{"compound": "am-SiO₂ with a surface OH concentration of 4.1 per nm²", "system": "N atom (in C2H6NZr; bonded to 2 C and Zr) of the adsorbed product of the step O-H* + (O)2Zr(NMe2)2* → (O)3Zr(NMe2)* + HNMe2 (earlier: Zr(NMe2)4 binds at O-H and loses NMe2 as HNMe2, then the grafted group loses NMe2 as HNMe2 to another O-H), coverage 0.69 × 10¹⁴ cm⁻²", "method": "HSE06 ΔSCF on r2SCAN+rVV10 geometries", "remark": "not checked against measurements; one small patch, and a learned potential made the glass; the surface is metastable, as it has a lower form; the product may have lower forms", "change in N 1s binding energy from that of N bonded to 2 C and Zr in tetrakis(dimethylamino)zirconium vapour [eV]": 1.07}
{"compound": "bare Al(111)", "system": "surface Al atom (bonded to H and 9 Al; 0.2 Å above the adsorbate-free surface's top heavy atom) beside the adsorbed product of the step NH3 → NH2* + H* (NH3 dissociates at a bond to H), coverage 0.91 per nm²", "method": "PBEsol ΔSCF on r2SCAN+rVV10 geometries", "remark": "its lab check passed, but had no case like this; the product may have lower forms", "Al 2p3/2 core-level binding energy (CLBE, Fermi-level reference, aligned to one measured peak) [eV]": 72.48, "ΔEB(Al 2p3/2) relative to the substrate line [eV]": -0.16}
{"compound": "clean surface of Al₂O₃ in the amorphous phase", "system": "surface Al atom (bonded to 3 O, and to F of the adsorbate; 0.2 Å below the adsorbate-free surface's top heavy atom) beside intact adsorbed WF6, coverage 0.90 × 10¹⁴ cm⁻²", "method": "PBEsol ΔSCF on r2SCAN+rVV10 geometries", "remark": "its lab check passed, but had no case like this; one small patch, and a learned potential made the glass; partly dissociated, with a bond stretched by over 18%; its calibration, in a metal, may not carry over; at best metastable, as a reacted form is lower", "Al 2p3/2 core-level binding energy (CLBE, from the surface's pre-adsorption vacuum level, aligned to one measured peak) [eV]": 80.22}
{"compound": "reaction Al(acac)I* → AlI* + acac* on Al/Cu-terminated η2-CuAl(001) (axes b < c < a)", "system": "acac: acetylacetonate", "method": "harmonic transition-state theory on optB88-vdW//rev-vdW-DF2", "remark": "the same calculation in rev-vdW-DF2 missed its lab check on barriers", "log10(kf/s⁻¹) at 200 °C": -2.4, "log10(kf/s⁻¹) at 300 °C": 0.7, "log10(kf/s⁻¹) at 400 °C": 2.9, "log10 of the reverse rate coefficient in s⁻¹ per surface site at 300 °C, for unit coverages of the reacting species": 7.3}
{"compound": "gaseous FeF2", "system": "name: iron difluoride", "method": "G0W0@ωB97X-D3(BJ)//ωB97X-D3(BJ)", "remark": "not checked against measurements", "binding energy of the occupied level numbered 13 from the HOMO, degenerate sets counted once [eV]": 35.9}
{"compound": "amorphous Ga-Zn mixed oxide with a molar Ga-to-Zn ratio of 2:1", "system": "free of defects", "method": "r2SCAN with semicore states", "remark": "such values missed their lab check; a learned potential made the glass", "mean size of the quadrupole coupling C_Q of ⁶⁷Zn, highest of 8 quenched samples [MHz]": 26.5, "1σ variation of the mean ⁶⁷Zn C_Q magnitude across 8 quenched samples [MHz]": 2.1, "average magnitude of the ⁷¹Ga quadrupole coupling constant C_Q, mean of 8 quenched samples [MHz]": 17.4, "average magnitude of the ⁷¹Ga quadrupole coupling constant C_Q, minimum of 8 quenched samples [MHz]": 16.4, "mean size of the quadrupole coupling C_Q of ⁷¹Ga, highest of 8 quenched samples [MHz]": 18.3, "1σ inter-sample scatter of the mean ⁷¹Ga NQCC magnitude, C_Q, over 8 quenched models [MHz]": 0.9}
{"compound": "Si(110), with one H on each top Si atom", "system": "etch step Br2(g) → Br (held as an anion, near the surface but with no covalent bond to it) + Br (on the site's own Si and its neighbour Si), with the surface's Si-Si (the named bond) parted (the first reaction of Br2 near the Si-Si chain bond of (*Si)(*SiH)SiBr2; once the site has reacted with 1 HBr), 1.25 nm² cell", "method": "r2SCAN+rVV10", "remark": "so low a frequency is only rough", "TS imaginary frequency (lower bound) [cm-1]": 73}
{"compound": "ferroelectric orthorhombic hafnium oxide", "system": "Oᵢ defect, spin magnetic moments of 1 and 0 μB in charge states +1 and 0, respectively", "method": "DD-r2SCAN", "remark": "one charge is never the lowest (negative U); such values missed their lab check", "E(q = +1, Req of q = 0) − E(q = +1, Req of q = +1) [eV]": 1.14, "SHR in charge state +1, from the geometry of charge state 0": 33, "ħω_eff, charge state q = +1, along the +1/0 configuration coordinate [meV]": 29, "E(q = 0, Req of q = +1) − E(q = 0, Req of q = 0) [eV]": 1.41, "SHR in charge state 0, from the geometry of charge state +1": 40, "ħω_eff, charge state q = 0, along the +1/0 configuration coordinate [meV]": 31}